DFT results

r²SCAN predicts that wurtzite Al₀.₇₅Sc₀.₂₅N doped with 8.33% La on the cation sites ((0001) layer biaxially strained by +3%, one Al₃₂Sc₁₂La₄N₄₈ quasirandom cell, no configurational averaging) (remark: the same calculation in r2SCAN+rVV10 missed its lab check) has an optical dielectric constant normal to the c-axis of 5.30 and an ε∞ (E ∥ c) of 5.47.
LDA gives (Zn, Si)-codoped w-Al₀.₆₇Sc₀.₃₃N with Zn on 8.33% and Si on 8.33% of cation sites (unstressed, disorder represented by a single Al₂₄Sc₁₆Si₄Zn₄N₄₈ quasirandom cell) (remark: the same calculation in r2SCAN+rVV10 missed its lab check) an optical dielectric constant normal to the c-axis of 5.56 and an ε∞ (E ∥ c) of 5.87.
r²SCAN gives wurtzite AlN with Cr on 4.17% of the cation sites (stress-free, one quasi-random Al46Cr2N48 cell) (remark: the same calculation in r2SCAN+rVV10 missed its lab check) an optical dielectric constant normal to the c-axis of 4.41 and an ε∞ (E ∥ c) of 4.59.
LDA predicts that wurtzite AlN with an In cation site fraction of 8.33% and every dopant column along c fully occupied (no external stress, supercell composition Al₄₄In₄N₄₈) (remark: the same calculation in r2SCAN+rVV10 missed its lab check) has an optical dielectric constant normal to the c-axis of 4.66 and an ε∞ (E ∥ c) of 4.88.
HSE predicts that wurtzite Al0.67Sc0.33N with Zn on 2.08% of the cation sites and O on 2.08% of the anion sites (stress-free, one quasi-random Al31Sc16ZnN47O cell) (remark: the same calculation in r2SCAN+rVV10 missed its lab check) has an optical dielectric constant normal to the c-axis of 4.73 and an ε∞ (E ∥ c) of 4.99.
GGA-PBEsol gives (Mg, Hf)-codoped w-GaN with Mg on 8.33% and Hf on 8.33% of cation sites (unstressed, disorder represented by a single Ga₄₀Mg₄Hf₄N₄₈ quasirandom cell) (remark: the same calculation in r2SCAN+rVV10 missed its lab check) an optical dielectric constant normal to the c-axis of 5.99 and an ε∞ (E ∥ c) of 6.22.
r²SCAN gives hafnium-doped wurtzite Zn₀.₆₇Mg₀.₃₃O (2.08% of the cation sites) with 2.08% compensating cation vacancies (unstressed, disorder represented by a single Zn₃₀Mg₁₆HfO₄₈ quasirandom cell) (remark: the same calculation in r2SCAN+rVV10 missed its lab check) an optical dielectric constant normal to the c-axis of 3.60 and an ε∞ (E ∥ c) of 3.68.
LDA predicts that wurtzite Ga₀.₇₅Sc₀.₂₅N doped with 12.5% In on the cation sites (unstressed, disorder represented by a single Ga₃₀Sc₁₂In₆N₄₈ quasirandom cell) (remark: the same calculation in r2SCAN+rVV10 missed its lab check) has an optical dielectric constant normal to the c-axis of 6.22 and an ε∞ (E ∥ c) of 6.43.